Simulation summary

* ruthenium at the commensurate interface between Cu(111) and the Ta-terminated (0001) surface of trigonal Ta$_2$N, minimum-energy site, areal solute density 1/0.72 nm⁻², commensurate 13:9 surface cells, θ = 13.9°, ε(Ta$_2$N) = -1.2%, -1.2%: r²SCAN (remark: an idealized interface, with no sites tried inside the Ta2N) nearest Ta neighbor distance of the Ru solute 2.44 Å, nearest Cu neighbor distance of the Ru solute 2.51 Å, Bader charge of solute Ru -0.64 e, local magnetic moment of the Ru solute from Hirshfeld analysis 0.00 Bohr magnetons, Voronoi volume of the Ru solute 13.1 Å³
* pristine Mo(110) compared with an amorphous Si$_3$N$_4$ surface carrying 4.3 NH$_2$ and 4.3 NH groups per nm², initial uptake of tetrakis(dimethylamido)molybdenum after the inhibitor acetic acid (100 Pa; a layer with a one-molecule gap in each cell wherever it stays), precursor pressure at the surface 10 Pa: transition-state theory on r2SCAN+rVV10 (no better than guessing on published processes) (remark: this method missed its lab check on sticking probabilities; first steps on ideal surfaces, not a film's selectivity; one patch of a glass that a learned potential made; the reference surface relaxed to a lower form; the slab has a lower form; this approach missed its lab check on selectivity; uptake on Si3N4 may be too low) log10 of the relative uptake rate on Mo(110) versus Si$_3$N$_4$ at 150 °C 19.4
* amorphous SiOCN with 11% H (modelled as Si40O40N18C10H14), one Cl2 molecule, at one cell's bottleneck, in a ring of 11 Si, 1 C, 3 N and 7 O atoms, centred 2.12 Å from the nearest atom of the undisturbed glass, closest contact Cl to H 2.46 Å: r2SCAN on r2SCAN+rVV10 geometries (remark: not checked against measurements; the glass is a bond-switching model; for the intact gas, which may also react with the glass) bottleneck energy of the easiest permeation path through the glass, relative to the permeant in vacuum 0.71 eV, overall diffusion barrier along the optimal minimum-energy path (MEP) through the glass, referenced to the lowest-energy site 1.01 eV
* F atom transfer from adsorbed PF$_2$ to the Al-terminated RuAl(100) surface, leaving PF*: optB88-vdW//rev-vdW-DF2 (remark: not checked against measurements) energy of reaction with all species adsorbed separately -1.61 eV
* Rh self-diffusion along the coincidence interface of Rh(111) with N-terminated WC-type TaN(0001), commensurate 16:13 interface supercell, rotated 13.9°, TaN strained 1.5%/1.5%: GGA-PBEsol (remark: the same calculation in r2SCAN missed its lab check; an idealized interface; may depend on the cell's width) activation energy difference relative to bulk diffusion, along the easiest direction -1.75 eV
* oxygen–sodium neutral-atom pair in isolation, b = 0 trajectory on the lowest electronic state found, as a function of relative translational energy: scalar-relativistic MP2 (remark: not checked against measurements) closest-approach distance at 3000 eV 0.1641 Å
* removal of one bromine atom from an isolated AlBr$_3$(C$_2$H$_4$) molecule to leave AlBr$_2$(C$_2$H$_4$): CCSD(T)//ωB97X-D3(BJ) (remark: not checked against measurements) dissociation energy at 0 K 3.72 eV
* the gas-phase dissociative ionization e⁻ + HfF4(thf) → HfF4⁺ + THF + 2 e⁻, thf: tetrahydrofuran: r2SCAN-D4//ωB97X-D3(BJ) (remark: not checked against measurements) E$_{th}$ (thermochemical, 0 K) 14.75 eV